Calculated properties

At the an optimally tuned hybrid (PBE-based) level, Ag2Ta4O11 [R-3c] shows an optimally tuned αSR of 46.3 % and a spatial spread of the Wannier orbital on which the hybrid functional is tuned of 0.69 Å².
At the r2SCANh level, Ca23ZnSn4O32 [Cmmm] shows a magnetic moment per atom of 0.00 μ_B/atom.
According to r²SCAN, a Ba2AlGe2(010) slab [Ibam] has a r2SCAN E_ads(NH3, molecular) of -0.58 eV.
According to r²SCAN, Ba8Sr23VO32 [P4/mmm] has a compression modulus of 88 GPa.
According to r2SCAN+U, Y7Cu16NbO32 [C2] (remark: the magnetic order is undecided) has a magnetic moment per atom of 0.18 μ_B/atom.
At the HSE06 level, TiTe7S8O32 [P1] shows a ΔHf of -1.11 eV per atom.
According to r2SCAN, for its lowest face, GaTi3N2 [P6_3/mmc] has a surface formation energy per unit area of 1.69 J/m^2 and a work function Φ of 3.57 eV.
At the r2SCAN+rVV10 level, YFeSi [P4/nmm] shows a calculated density of 5.25 g/cm³, a decomposition energy (negative if stable) of 60 meV/atom and a D(EF) of 0.35 per eV per atom.
At the r²SCAN level, AgRhS2 [R3m] shows a calculated density of 6.28 g/cm³, a decomposition energy (negative if stable) of 38 meV/atom and a crystal binding energy relative to isolated atoms of 3.98 eV per atom.
According to the study of adsorption in HSE06+D4 (starting from r2SCAN's structures), a beta-magnesium molybdate(110) slab [C2/m] has a CO adsorption energy (HSE06+D4) of -0.34 eV.
At the r²SCAN level, V_{Se}× in KPd2Se3 [P-3m1] (Se-rich) shows an E_f of 2.12 eV.
At the HSE06 level, ordered PbTe0.8Se0.2 [I4/mmm] shows a computed band gap of 0.86 eV.
At the r²SCAN level, a C15b CaMgNi4(210) slab shows an E_surf of 1.58 J/m^2.
According to r2SCANh, ScGa7Al24N32 [Cm] has a cell volume per atom of 10.7 Å3/atom.
According to r²SCAN, Pd2Al5 [P6_3/mmc] has a cell volume per atom of 15.9 Å3/atom.
At the r²SCAN level, WNiP8 [P-31c] shows a compression modulus of 153 GPa.
According to r²SCAN, Y3CBi [Cmmm] has a magnetic moment per atom of 0.00 μ_B/atom.
According to r²SCAN, CoPt8 [I4/mmm] has a cell volume per atom of 14.9 Å3/atom.
According to an estimate of Ce³⁺'s light (r2SCAN+U ΔSCF and a learned potential's force constants, scaled to measurement), lutetium metaphosphate [Cc] has an estimated Ce³⁺ 5d–4f photoluminescence (PL) energy of 4.02 eV.
According to r²SCAN, ReSbO6 [R-3] has an elastic shear modulus of 93 GPa and an E of 194 GPa.
At the r2SCAN+rVV10 level, Sc5GeTe4 [I4/m] shows a compression modulus of 69 GPa.
According to HSE06, SiSe2 [P21/c] has a computed band gap of 3.09 eV. Measurements on SiSe2 (phase not stated) find a band gap of 2.4 eV.
According to r2SCANh, hexagonal antiperovskite Ba3SbN [P63/mmc] has a ΔHf of -1.10 eV per atom.
At the r²SCAN level, Mg4Ag2Ga5 [P2/m] shows a magnetic moment per atom of 0.00 μ_B/atom.